{"formula": "[TiOF2(OH)2]2- (solvent: water)", "case": "spin singlet, distorted square-pyramidal coordination", "xc": "ωB97M-V/SMD//B3LYP-D4 with no outer waters", "lowest Wiberg bond order from Ti to F": 0.52, "highest Wiberg bond order from Ti to F": 0.54, "Wiberg bond order from Ti to oxo": 1.65, "lowest Wiberg bond order from Ti to hydroxide": 0.60, "highest Wiberg bond order from Ti to hydroxide": 0.62}